La$_6$RhSn$_2$ in P$\bar{6}$2m, No. 189 / r²SCAN / states at the Fermi level per eV per atom of its element (La 5d) 1.01 / states at the Fermi level per eV per atom of its element (La 4f) 0.10 / states at the Fermi level per eV per atom of its element (Rh 4d) 0.32 / states at the Fermi level per eV per atom of its element (Sn 5s) 0.023 / states at the Fermi level per eV per atom of its element (Sn 5p) 0.28
ZrTaCu$_2$Ge$_4$ in P4mm, No. 99 / r²SCAN / states at the Fermi level per eV per atom of its element (Zr 4d) 0.36 / states at the Fermi level per eV per atom of its element (Ta 5d) 0.33 / states at the Fermi level per eV per atom of its element (Cu 3d) 0.051 / states at the Fermi level per eV per atom of its element (Ge 4s) 0.011 / states at the Fermi level per eV per atom of its element (Ge 4p) 0.12
C in R$\bar{3}$m, No. 166 / r2SCAN+rVV10 / states at the Fermi level per eV per atom of its element (C 2p) 0.011
Ca$_3$Pd$_4$Bi$_8$ in Pbam, No. 55 / r2SCAN+rVV10 / states at the Fermi level per eV per atom of its element (Ca 3d) 0.22 / states at the Fermi level per eV per atom of its element (Pd 4d) 0.22 / states at the Fermi level per eV per atom of its element (Bi 6s) 0.036 / states at the Fermi level per eV per atom of its element (Bi 6p) 0.43
Y$_{11}$Au$_4$Al$_9$ in Cmmm, No. 65 / r²SCAN / states at the Fermi level per eV per atom of its element (Y 4d) 0.72 / states at the Fermi level per eV per atom of its element (Au 5d) 0.081 / states at the Fermi level per eV per atom of its element (Al 3p) 0.30
SrLa$_2$Ir in R3m, No. 160 / r²SCAN / states at the Fermi level per eV per atom of its element (Sr 4d) 0.79 / states at the Fermi level per eV per atom of its element (La 5d) 0.71 / states at the Fermi level per eV per atom of its element (La 4f) 0.058 / states at the Fermi level per eV per atom of its element (Ir 5d) 0.076
FePd$_5$Zn$_4$ in P4/mmm, No. 123 / r²SCAN / states at the Fermi level per eV per atom of its element (Fe 3d) 1.01 / states at the Fermi level per eV per atom of its element (Pd 4d) 0.14 / states at the Fermi level per eV per atom of its element (Zn 3d) 0.006
NbWMo$_2$ in Fm$\bar{3}$m, No. 225 / r²SCAN / states at the Fermi level per eV per atom of its element (Nb 4d) 0.26 / states at the Fermi level per eV per atom of its element (W 5d) 0.36 / states at the Fermi level per eV per atom of its element (Mo 4d) 0.50